aluminium nitride (AlN), strontium-on-aluminum substitution, q = -1; r2SCAN + T-matrix (remark: not checked against measurements; the defect's scattering is probably a little low; a charged defect's resonance can depend on the cell's size); lowest resonant phonon-scattering frequency, sharp or broad, from the scattering phase shifts 3.2 THz
gallium(III) phosphide (GaP), hydrogen-on-phosphorus substitution, charge q = 0, off-site relaxation of H, quasi-interstitial beside the vacant site; HSE06 (partly with r2SCAN force constants) + T-matrix (remark: not checked against measurements); lowest resonant phonon-scattering frequency, sharp or broad, from the scattering phase shifts 2.2 THz